{"formula": "ZnO", "sg": "P63mc", "case": "wurtzite structure, in shear on (10-11) along [-12-10], other stresses relaxed", "xc": "DFT (r2SCAN)", "shear component of the Cauchy stress at an imposed shear strain of 1.4% [GPa]": 0.58, "shear component of the Cauchy stress at an imposed shear strain of 3.5% [GPa]": 1.39, "shear component of the Cauchy stress at an imposed shear strain of 7% [GPa]": 2.75, "shear component of the Cauchy stress at an imposed shear strain of 10.5% [GPa]": 4.02, "shear component of the Cauchy stress at an imposed shear strain of 14% [GPa]": 5.21, "shear component of the Cauchy stress at an imposed shear strain of 17.5% [GPa]": 6.30}
{"formula": "Ni substituting for Al at the Σ5 (210)[001] symmetric tilt grain boundary in L12 Al3Sc", "case": "substituting for Al 2.9 Å from the boundary plane, one solute atom per 1.12 nm²", "xc": "DFT (r2SCAN)", "remark": "not checked against measurements", "ΔE_seg from a substitutional site in bulk Al3Sc (negative = attractive) [eV]": -0.22}